{"formula": "LaCoIrGe₂", "sg": "I4̄m2", "xc": "r2SCAN meta-GGA", "phonon-limited basal-plane resistivity at 300 K [μΩ-cm]": 34.22, "300 K lattice-scattering resistivity along c [μΩ-cm]": 9.797, "total EPC strength λ": 0.242, "average distance an electron travels between collisions at 300 K [nm]": 10.26}
{"formula": "Ir", "case": "biaxially strained by +0.8% in the (111) plane", "xc": "DFT (PBEsol)", "phonon-limited basal-plane resistivity at 300 K [μΩ-cm]": 4.561, "300 K lattice-scattering resistivity along c [μΩ-cm]": 4.601, "total EPC strength λ": 0.410, "average distance an electron travels between collisions at 300 K [nm]": 8.700, "experiment": "unstrained Ir (Fm-3m): resistivity = 5.3 μΩ cm (293 K), electron–phonon coupling constant = 0.34 (by McMillan's formula); unstrained Ir (fcc, Fm-3m): resistivity = 5.3 μΩ cm (273 K)"}
{"formula": "ScCuGe", "sg": "P-62m", "xc": "DFT (PBEsol)", "remark": "doubtful", "phonon-limited basal-plane resistivity at 300 K [μΩ-cm]": 49.53, "300 K lattice-scattering resistivity along c [μΩ-cm]": 18.86, "total EPC strength λ": 0.109, "average distance an electron travels between collisions at 300 K [nm]": 15.43}
{"formula": "Zr₆AlN", "sg": "R3̄", "xc": "r2SCAN meta-GGA", "phonon-limited basal-plane resistivity at 300 K [μΩ-cm]": 99.46, "300 K lattice-scattering resistivity along c [μΩ-cm]": 63.96, "total EPC strength λ": 0.534, "average distance an electron travels between collisions at 300 K [nm]": 2.196}
{"formula": "ZrRhAuZn", "sg": "I4̄m2", "xc": "r2SCAN meta-GGA", "remark": "doubtful", "phonon-limited basal-plane resistivity at 300 K [μΩ-cm]": 35.34, "300 K lattice-scattering resistivity along c [μΩ-cm]": 54.01, "total EPC strength λ": 0.120, "average distance an electron travels between collisions at 300 K [nm]": 25.20}
{"formula": "Y₃In", "sg": "P4/mmm", "xc": "r2SCAN meta-GGA", "phonon-limited basal-plane resistivity at 300 K [μΩ-cm]": 78.46, "300 K lattice-scattering resistivity along c [μΩ-cm]": 108.9, "total EPC strength λ": 0.584, "average distance an electron travels between collisions at 300 K [nm]": 2.561}
{"formula": "ZrNb₂C₂", "sg": "R3̄m", "case": "in the unit cell of TaNb₂C₂", "xc": "r2SCAN meta-GGA", "phonon-limited basal-plane resistivity at 300 K [μΩ-cm]": 14.83, "300 K lattice-scattering resistivity along c [μΩ-cm]": 19.44, "total EPC strength λ": 0.229, "average distance an electron travels between collisions at 300 K [nm]": 15.28}
{"formula": "La₂AuO₂", "sg": "I4/mmm", "case": "in the unit cell of Y₂AuO₂", "xc": "r2SCAN meta-GGA", "phonon-limited basal-plane resistivity at 300 K [μΩ-cm]": 9.916, "300 K lattice-scattering resistivity along c [μΩ-cm]": 367.0, "total EPC strength λ": 0.185, "average distance an electron travels between collisions at 300 K [nm]": 20.25}
{"formula": "Ca₃Al₄Zn₂", "sg": "P6̄2m", "case": "in the unit cell of Ca₃Al₄Sn₂", "xc": "DFT (PBEsol)", "phonon-limited basal-plane resistivity at 300 K [μΩ-cm]": 37.52, "300 K lattice-scattering resistivity along c [μΩ-cm]": 18.29, "total EPC strength λ": 0.390, "average distance an electron travels between collisions at 300 K [nm]": 6.594}
{"formula": "MgLaRhSi₂", "sg": "I4̄m2", "xc": "r2SCAN meta-GGA", "phonon-limited basal-plane resistivity at 300 K [μΩ-cm]": 25.25, "300 K lattice-scattering resistivity along c [μΩ-cm]": 25.60, "total EPC strength λ": 0.257, "average distance an electron travels between collisions at 300 K [nm]": 8.995}
{"formula": "Hf₄AlP", "sg": "I422", "xc": "r2SCAN meta-GGA", "phonon-limited basal-plane resistivity at 300 K [μΩ-cm]": 38.09, "300 K lattice-scattering resistivity along c [μΩ-cm]": 24.39, "total EPC strength λ": 0.229, "average distance an electron travels between collisions at 300 K [nm]": 9.439}
{"formula": "In₂GaTe₃", "sg": "P3̄m1", "case": "biaxially strained by +1% in the (0001) plane", "xc": "r2SCAN meta-GGA", "phonon-limited basal-plane resistivity at 300 K [μΩ-cm]": 39.45, "300 K lattice-scattering resistivity along c [μΩ-cm]": 38.42, "total EPC strength λ": 0.770, "average distance an electron travels between collisions at 300 K [nm]": 4.467}